Calculated properties

crystal & space group & case & theory & remark & result \\
\hline
Sr2La2Ag2Se3S3 & Cm & - & DFT (PBEsol) & doubtful & orientationally averaged electronic relative permittivity ε$_r$,∞ 7.485; mean long-wavelength refractive index 2.736 \\
Ge2C & I-4m2 & - & r2SCAN+rVV10 & - & electronic DOS in a window of about ±0.2 eV centered on the Fermi energy 0.029 states/eV per atom \\
ordered AlAs$_{0.2}$Sb$_{0.8}$ & R3m, no. 160 & - & PET-MAD-S 1.6 (machine-learned potential) & - & c$_{44}$ 26.67 GPa; Poisson's ratio ν$_H$ in the Hill approximation 0.269; Vickers hardness (empirical model) 4.426 GPa; speed of sound (longitudinal, polycrystalline) 4.752 km/s; transverse wave speed c$_T$ in a polycrystalline solid 2.672 km/s; Debye temperature from elastic wave velocities 290.9 K \\
NiAs-type IrSn & - & +1% biaxial strain in the (11-20) plane & HSE06 hybrid DFT & without LO-TO splitting & highest Γ-point phonon frequency 174 cm⁻¹ \\
Cd2Si2P3Sb & C2 & - & PET-OMat-S (machine-learned potential) & without LO-TO splitting & highest Γ-point phonon frequency 450 cm⁻¹ \\
HfZr$_2$GeO$_8$ & P2/m, no. 10 & on the lattice of HfTi2GeO8 & N12 & - & calculated E$_g$ 3.04 eV \\
VFeF6 & R-3 & -2% biaxial strain in the (0001) plane & optB88-vdW & - & calculated E$_g$ 0.00 eV \\
LaNaOSe & P4/nmm, no. 129 & - & MS1 & - & ΔE$_f$ -2.43 eV atom⁻¹ \\